HSE06 (relaxed in HSE06) run on oxygen vacancy in low-density amorphous InGaZnO4 (5.24 g/cm³), N = 168 atoms, sample 4 (remark: a learned potential made the glass; not checked against measurements) finished: long-range migration enthalpy E_m from the ground-state site, q = +2 = 1.76 eV